First-principles data

single C_Ir defect on a site 4.6 Å under the stepped (211) surface of Ir, C displaced from the lattice site after relaxation by r2SCAN+rVV10 on rescaled rev-vdW-DF2 geometries (remark: the same calculation in rev-vdW-DF2 missed its lab check on pure metals) => substitution energy (C taken from gaseous CH4 minus 2 H2, Ir returned to solid Ir) 4.46 eV
single tantalum atom substituted into the titanium lattice 2.2 Å beneath the (0001) face by r2SCAN+rVV10 on rescaled rev-vdW-DF2 geometries (remark: the same calculation in rev-vdW-DF2 missed its lab check on pure metals; magnetic, but relaxed without spin) => substitution energy (Ta taken from solid Ta, Ti returned to solid Ti) 0.29 eV
As substituting for one Si atom in the top layer of Si/Ti-terminated TiSi(210), axes b < c < a by RPBE on rescaled rev-vdW-DF2 geometries (remark: the same calculation in rev-vdW-DF2 missed its lab check on pure metals) => substitution energy (As taken from gaseous AsH3 minus 3/2 H2, Si returned to solid Si) -1.31 eV, segregation energy (from the like site 5.0 Å deep, negative if this site is favored) -1.31 eV
Ti substituting for one Si atom at a depth of 1.9 Å in Si-terminated NbSi2(10-12) by RPBE on rescaled rev-vdW-DF2 geometries (remark: the same calculation in rev-vdW-DF2 missed its lab check on pure metals) => substitution energy (Ti taken from solid Ti, Si returned to solid Si) 1.03 eV, segregation energy (from the like site 4.1 Å deep, negative if this site is favored) 0.04 eV
Br in place of one Rh atom 4.5 Å below the stepped Rh(211) surface by RPBE on rescaled rev-vdW-DF2 geometries (remark: the same calculation in rev-vdW-DF2 missed its lab check on pure metals) => substitution energy (Br taken from gaseous HBr minus ½ H2, Rh returned to solid Rh) 3.74 eV
Ti in place of one Ni atom in the top plane of the ferromagnetic Ni(111) surface by BEEF-vdW on rescaled rev-vdW-DF2 geometries (remark: the same calculation in rev-vdW-DF2 missed its lab check on pure metals) => substitution energy (Ti taken from solid Ti, Ni returned to ferromagnetic solid Ni) -1.26 eV, segregation energy (from the like site 4.0 Å deep, negative if this site is favored) 0.18 eV
single S_Mo defect on a site 4.0 Å under the stepped (321) surface of Mo by rev-vdW-DF2 (remark: this method missed its lab check on pure metals) => substitution energy (S taken from gaseous H2S minus H2, Mo returned to solid Mo) 1.11 eV
Rh in place of one Ni atom 0.7 Å below the Si-terminated NiSi2(111) surface by rev-vdW-DF2 (remark: this method missed its lab check on pure metals) => substitution energy (Rh taken from solid Rh, Ni returned to ferromagnetic solid Ni) -0.46 eV, segregation energy (from the like site 3.8 Å deep, negative if this site is favored) 0.11 eV
Si in place of one Co atom 4.3 Å below the Co/Si-terminated CoSi(100) surface by BEEF-vdW on rescaled rev-vdW-DF2 geometries (remark: the same calculation in rev-vdW-DF2 missed its lab check on pure metals; the clean slab may be magnetic) => substitution energy (Si taken from solid Si, Co returned to ferromagnetic solid Co) 2.54 eV
O_Si in C54-TiSi2(131) (Si/Ti termination, site depth 4.6 Å), cell edges a₀ < b₀ < c₀, O sits off the site in the optimized structure by BEEF-vdW on rescaled rev-vdW-DF2 geometries (remark: the same calculation in rev-vdW-DF2 missed its lab check on pure metals) => substitution energy (O taken from gaseous H2O minus H2, Si returned to solid Si) 1.98 eV
platinum substituting for a single nickel atom 3.8 Å beneath the nickel-terminated (100) surface of delta-Ni2Si, crystal axes b, a, c in order of increasing length by r2SCAN+rVV10 on rescaled rev-vdW-DF2 geometries (remark: the same calculation in rev-vdW-DF2 missed its lab check on pure metals; the clean slab may be magnetic) => substitution energy (Pt taken from solid Pt, Ni returned to ferromagnetic solid Ni) 0.05 eV
Al-terminated γ-TiAl(110) with one Al atom replaced by Si at a depth of 5.5 Å, indices given with respect to the four-atom unit cell by RPBE on rescaled rev-vdW-DF2 geometries (remark: the same calculation in rev-vdW-DF2 missed its lab check on pure metals) => substitution energy (Si taken from solid Si, Al returned to solid Al) -0.29 eV
Mg_Ir defect 3.5 Å beneath the Si-terminated (011) surface of IrSi, crystal axes b, a, c in order of increasing length by r2SCAN+rVV10 on rescaled rev-vdW-DF2 geometries (remark: the same calculation in rev-vdW-DF2 missed its lab check on pure metals) => substitution energy (Mg taken from solid Mg, Ir returned to solid Ir) 0.62 eV
Ti in place of one Si atom in the top plane of the Si/Ti-terminated Ti5Si3(0001) surface by RPBE on rescaled rev-vdW-DF2 geometries (remark: the same calculation in rev-vdW-DF2 missed its lab check on pure metals) => substitution energy (Ti taken from solid Ti, Si returned to solid Si) 2.62 eV, segregation energy (from the like site 5.1 Å deep, negative if this site is favored) -0.38 eV
ferromagnetic Co(0001) slab with one Hf-for-Co substitution 4.0 Å below the surface by rev-vdW-DF2 (remark: this method missed its lab check on pure metals) => substitution energy (Hf taken from solid Hf, Co returned to ferromagnetic solid Co) -0.03 eV
F_Mo defect 1.5 Å beneath the Si-terminated (110) surface of Mo3Si, F displaced from the lattice site after relaxation by rev-vdW-DF2 (remark: this method missed its lab check on pure metals; metastable, as the impurity lies lower away from the site) => substitution energy (F taken from gaseous HF minus ½ H2, Mo returned to solid Mo) 2.02 eV, segregation energy (from the like site 4.1 Å deep, negative if this site is favored) -1.21 eV
one molybdenum atom incorporated on the silicon sublattice in the outermost plane of the silicon-terminated (011) face of PtSi, cell edges b₀ < a₀ < c₀, Mo sits off the site in the optimized structure by BEEF-vdW on rescaled rev-vdW-DF2 geometries (remark: the same calculation in rev-vdW-DF2 missed its lab check on pure metals) => substitution energy (Mo taken from solid Mo, Si returned to solid Si) 2.64 eV, segregation energy (from the like site 5.1 Å deep, negative if this site is favored) -0.42 eV
Br substituting for one W atom in the first layer of the W(110) surface, Br displaced from the lattice site after relaxation by RPBE on rescaled rev-vdW-DF2 geometries (remark: the same calculation in rev-vdW-DF2 missed its lab check on pure metals) => substitution energy (Br taken from gaseous HBr minus ½ H2, W returned to solid W) -0.40 eV, segregation energy (from the like site 4.4 Å deep, negative if this site is favored) -5.91 eV
Br substituting for one Co atom at a depth of 1.9 Å in Co/Si-terminated CoSi2(110) by rev-vdW-DF2 (remark: this method missed its lab check on pure metals; metastable, as the impurity lies over 1 eV lower away from the site) => substitution energy (Br taken from gaseous HBr minus ½ H2, Co returned to ferromagnetic solid Co) 3.51 eV, segregation energy (from the like site 3.8 Å deep, negative if this site is favored) -0.52 eV
Ru in place of one Ta atom 3.3 Å below the Si-terminated TaSi2(10-12) surface by r2SCAN+rVV10 on rescaled rev-vdW-DF2 geometries (remark: the same calculation in rev-vdW-DF2 missed its lab check on pure metals) => substitution energy (Ru taken from solid Ru, Ta returned to solid Ta) 0.46 eV, segregation energy (from the like site 4.2 Å deep, negative if this site is favored) -0.29 eV
single bromine atom substituted into the copper lattice 2.1 Å beneath the (111) face by rev-vdW-DF2 (remark: this method missed its lab check on pure metals) => substitution energy (Br taken from gaseous HBr minus ½ H2, Cu returned to solid Cu) 2.04 eV, segregation energy (from the like site 4.1 Å deep, negative if this site is favored) -0.15 eV
Ni in place of one Mo atom 1.1 Å below the Si-terminated tetragonal MoSi2(112) surface by rev-vdW-DF2 (remark: this method missed its lab check on pure metals; metastable, as a structure with a displaced host atom lies lower) => substitution energy (Ni taken from ferromagnetic solid Ni, Mo returned to solid Mo) 1.06 eV, segregation energy (from the like site 5.0 Å deep, negative if this site is favored) -0.77 eV
P incorporated at one Si lattice site in the surface plane of NiSi(010) with mixed Ni–Si termination, crystal axes b, a, c in order of increasing length by r2SCAN+rVV10 on rescaled rev-vdW-DF2 geometries (remark: the same calculation in rev-vdW-DF2 missed its lab check on pure metals; run without spin, though it may be magnetic) => substitution energy (P taken from gaseous PH3 minus 3/2 H2, Si returned to solid Si) -0.66 eV, segregation energy (from the like site 5.0 Å deep, negative if this site is favored) -0.59 eV
Zn_Rh defect 2.3 Å beneath the Al/Rh-terminated (110) surface of RhAl by rev-vdW-DF2 (remark: this method missed its lab check on pure metals) => substitution energy (Zn taken from solid Zn, Rh returned to solid Rh) 1.94 eV, segregation energy (from the like site 4.3 Å deep, negative if this site is favored) -0.63 eV
Ti in place of one Co atom 0.2 Å below the Al/Co-terminated CoAl(110) surface by BEEF-vdW on rescaled rev-vdW-DF2 geometries (remark: the same calculation in rev-vdW-DF2 missed its lab check on pure metals) => substitution energy (Ti taken from solid Ti, Co returned to ferromagnetic solid Co) 0.59 eV, segregation energy (from the like site 4.1 Å deep, negative if this site is favored) -1.05 eV
substitutional Ga at the Ru site 4.2 Å below the Ru/Si-terminated (110) surface of CsCl-type RuSi by r2SCAN+rVV10 on rescaled rev-vdW-DF2 geometries (remark: the same calculation in rev-vdW-DF2 missed its lab check on pure metals) => substitution energy (Ga taken from gaseous GaH3 minus 3/2 H2, Ru returned to solid Ru) 2.02 eV
Sc_Ru defect 4.3 Å beneath the Al-terminated (100) surface of RuAl by BEEF-vdW on rescaled rev-vdW-DF2 geometries (remark: the same calculation in rev-vdW-DF2 missed its lab check on pure metals) => substitution energy (Sc taken from solid Sc, Ru returned to solid Ru) 0.26 eV
Zr substituting for Ti in amorphous TiN, unweighted average over sites by PBEsol on r2SCAN geometries (remark: not checked against measurements; a learned potential made the glass) => substitution energy (against bulk Zr and bulk Ti) -0.02 eV
Ti substituting for W in amorphous WSi2, unweighted average over sites by PBEsol on r2SCAN geometries (remark: not checked against measurements; a learned potential made the glass) => substitution energy (against bulk Ti and bulk W) -1.01 eV
Ge substituting for Ta in amorphous Ta36Si14N50, unweighted average over sites by r2SCAN (remark: not checked against measurements; a learned potential made the glass; only 1 site gave a value) => substitution energy (against bulk Ge and bulk Ta) 2.14 eV
single chlorine atom substituted into the ruthenium lattice 0.3 Å beneath the (10-11) face, Cl displaced from the lattice site after relaxation by r2SCAN+rVV10 on rescaled rev-vdW-DF2 geometries (remark: the same calculation in rev-vdW-DF2 missed its lab check on pure metals) => substitution energy (Cl taken from gaseous HCl minus ½ H2, Ru returned to solid Ru) -0.57 eV, segregation energy (from the like site 4.4 Å deep, negative if this site is favored) -5.16 eV
one chlorine atom incorporated on the aluminum sublattice in the outermost plane of the aluminum-terminated (110) face of Al3Ta, Cl displaced from the lattice site after relaxation by BEEF-vdW on rescaled rev-vdW-DF2 geometries (remark: the same calculation in rev-vdW-DF2 missed its lab check on pure metals) => substitution energy (Cl taken from gaseous HCl minus ½ H2, Al returned to solid Al) -0.11 eV, segregation energy (from the like site 5.3 Å deep, negative if this site is favored) -4.11 eV